First-principles data

[WC] trigonal ScLiSe2 (space group P-3m1, trigonal): calculated smallest valence-to-conduction band gap at the same k-point = 1.845 eV
[DFT (LDA)] cubic BaSrAuAs (space group F-43m, cubic): calculated smallest valence-to-conduction band gap at the same k-point = 0.679 eV